Simulation summary

AlSb/GaSb (cation first, ε = −2% in GaSb) | PBEsol | unsigned barrier strain: 2.73 %